First-principles data

Within WC, tetragonal Pt4GaSn [#123] is found to have a formation enthalpy of -0.38 eV per atom.